Calculated properties

DFT (r2SCAN) predicts that interstitial hydrogen near the interface between amorphous SiO₂ and the underlying amorphous InGaZnO₄ (4.1 Å into the amorphous SiO2 from interface 2, bonded to 1 O at charge +1, bonded to 1 Si at charge -1) (remark: one site in one model; one charge is only metastable; not converged with the cell's size; the same calculation in HSE06 missed its lab check) has a trap energy ET − EV for the +1/-1 transition, with respect to the a-InGaZnO₄ valence band of 2.62 eV.